Computed values

| formula | space group | system | method | remark | result |
|---|---|---|---|---|---|
| K3Au4 | Immm, No. 71 | (010) slab, slab: large | DFT-r2SCAN | - | adsorption energy of H by r2SCAN 0.19 eV; adsorption energy of OOH by r2SCAN 3.229 eV; adsorption energy of H less that of OOH by r2SCAN -3.04 eV |
| ThPtGa | P-62m, No. 189 | (11-21) slab | DFT-r2SCAN | - | adsorption energy of H by r2SCAN -0.61 eV; adsorption energy of S by r2SCAN -2.749 eV; adsorption energy of H less that of S by r2SCAN 2.13 eV |
| Ti2Zn2Al | Cmmm, No. 65 | (111) slab | DFT-r2SCAN | - | adsorption energy of H by r2SCAN -0.84 eV; adsorption energy of OH by r2SCAN -2.053 eV; adsorption energy of H less that of OH by r2SCAN 1.22 eV |
| L10 FeNi | P4/mmm, No. 123 | (101) slab | DFT-r2SCAN | - | adsorption energy of H by r2SCAN -0.63 eV; adsorption energy of S by r2SCAN -2.126 eV; adsorption energy of H less that of S by r2SCAN 1.49 eV |
| SrCoO3 | Cmcm | (011) surface, slab: large | DFT-r2SCAN | - | adsorption energy of H by r2SCAN -2.46 eV; adsorption energy of CH3 by r2SCAN -0.99 eV; adsorption energy of H less that of CH3 by r2SCAN -1.47 eV |
| W2Ir3B5 | Imm2, No. 44 | - | DFT-r2SCAN | - | adsorption energy of H by r2SCAN -0.73 eV |
| Cu2SnTe3 | Imm2 | (101) surface | DFT-r2SCAN | - | adsorption energy of H by r2SCAN 0.14 eV; adsorption energy of CH3 by r2SCAN 0.61 eV; adsorption energy of H less that of CH3 by r2SCAN -0.48 eV |
| MnCo3Ga2 | P4/nmm, No. 129 | (100) slab, slab: large | DFT-r2SCAN | - | adsorption energy of H by r2SCAN -0.95 eV; adsorption energy of S by r2SCAN -2.50 eV; adsorption energy of H less that of S by r2SCAN 1.55 eV |
| Ti4ZnGa11 | P4mm, No. 99 | - | DFT-r2SCAN | −0.41 eV on another face | adsorption energy of H by r2SCAN -0.09 eV |
| Co5Ir4 | I4/mmm, No. 139 | (301) slab | DFT-r2SCAN | - | adsorption energy of H by r2SCAN -0.531 eV |
| V2MnSi6 | C222, No. 21 | (001) slab | DFT-r2SCAN | - | adsorption energy of H by r2SCAN -0.335 eV |
| Sr4Rh | Cmce, No. 64 | (010) slab | DFT-r2SCAN | - | adsorption energy of H by r2SCAN -0.582 eV |
| HfZr5N3 | Cmmm, No. 65 | - | DFT-r2SCAN | - | adsorption energy of H by r2SCAN -1.37 eV |
| GdNi2Ga | Pmma, No. 51 | (001) slab | DFT-r2SCAN | - | adsorption energy of H by r2SCAN -0.385 eV; adsorption energy of CO by r2SCAN -0.85 eV; adsorption energy of H less that of CO by r2SCAN 0.47 eV |
| CaPd2Sb | Pnma, No. 62 | (101) slab | DFT-r2SCAN | - | adsorption energy of H by r2SCAN -0.82 eV; adsorption energy of CO by r2SCAN -1.755 eV; adsorption energy of H less that of CO by r2SCAN 0.94 eV |
| Ca2Rh3Ga5 | Ibam, No. 72 | (010) slab | DFT-r2SCAN | - | adsorption energy of H by r2SCAN -0.22 eV; adsorption energy of S by r2SCAN -1.623 eV; adsorption energy of H less that of S by r2SCAN 1.40 eV |
| ZrCoZn | Imma | (011) surface, slab: large | DFT-r2SCAN | - | adsorption energy of H by r2SCAN -0.96 eV |
| Ta5Nb4 | Fmmm | (001) surface | DFT-r2SCAN | - | adsorption energy of H by r2SCAN -1.07 eV; adsorption energy of Cl by r2SCAN -2.65 eV; adsorption energy of H less that of Cl by r2SCAN 1.58 eV |
| YNiCu | Cmcm | - | DFT-r2SCAN | - | adsorption energy of H by r2SCAN -0.797 eV; adsorption energy of H less that of CO by r2SCAN 1.23 eV |
| Ti2VTe4 | C2/m, No. 12 | (100) slab, slab: large | DFT-r2SCAN | - | adsorption energy of H by r2SCAN 0.09 eV |
| Hf2Zr2O | C2/m, No. 12 | (100) slab, slab: large | DFT-r2SCAN | - | adsorption energy of H by r2SCAN -1.18 eV; adsorption energy of S by r2SCAN -3.49 eV; adsorption energy of H less that of S by r2SCAN 2.31 eV |
| MgTi3N | Pm-3m, No. 221 | (100) slab | DFT-r2SCAN | - | adsorption energy of H by r2SCAN -0.90 eV |
| stannite Cu2HgSnSe4 | I-42m, No. 121 | (001) slab | DFT-r2SCAN | - | adsorption energy of H by r2SCAN 0.819 eV |
| Y2Fe5Ni3B2 | P6mm, No. 183 | (0001) slab | DFT-r2SCAN | - | adsorption energy of H by r2SCAN -0.96 eV; adsorption energy of Cl by r2SCAN -2.57 eV; adsorption energy of H less that of Cl by r2SCAN 1.61 eV |